When CoRh2Zn in P4/mmm is calculated with r²SCAN, the highest magnetic moment on any atom is 2.46 μB, the net magnetization is 0.86 T and the lowest energy among non-FM spin configurations, referenced to FM is 65 meV per magnetic atom.